First-principles data

monoclinic ZrO2, arsenic replacing oxygen (AsO), charge -1, on the O site with 3 Zr at 2.05 to 2.16 Å | r²SCAN (remark: such values missed their lab check, which had only other elements) | initial-state Zr 3d binding-energy shift from the perfect crystal (one atom 2.5 Å from the defect's centre, the lower in value of 2 sorts there): -0.65 eV | initial-state Zr 3d binding-energy shift from the perfect crystal (one atom 2.5 Å from the defect's centre, the higher in value of 2 sorts there): -0.58 eV | initial-state Zr 3d binding-energy shift from the perfect crystal (one atom 2.7 Å from the defect's centre): -0.28 eV | initial-state Zr 3d binding-energy shift from the perfect crystal (one atom 2.8 Å from the defect's centre): -0.21 eV | initial-state Zr 3d binding-energy shift from the perfect crystal (one atom 3.1 Å from the defect's centre): -0.12 eV | initial-state Zr 3d binding-energy shift from the perfect crystal (one atom 5.0 Å from the defect's centre): -0.30 eV
2×1-reconstructed Si(100) with both atoms of each dimer terminated by one H apiece, reaction Si-H* + Ru(PhEt)(Et-chd) → Si-Ru(PhEt)(Et-chd·H)* (Ru(PhEt)(Et-chd) = (1-ethyl-1,4-cyclohexadiene)(ethylbenzene)ruthenium), 1.18 nm² cell, gas at 10 Pa | transition-state theory on optB88-vdW//r2SCAN+rVV10 (remark: r2SCAN+rVV10 missed its lab check on sticking probabilities; a lower path may exist; crowded by its periodic images; the product can fall back, so it assumes a further step that takes 1 s; with estimated vibrations) | log10 of the net rate per site in s⁻¹, ignoring competing reactions (150 °C): -11.2 | log10 of the net rate per site in s⁻¹, ignoring competing reactions (250 °C): -9.8 | log10 of the net rate per site in s⁻¹, ignoring competing reactions (350 °C): -9.3 | log10 of the net rate per site in s⁻¹, ignoring competing reactions (450 °C): -10.2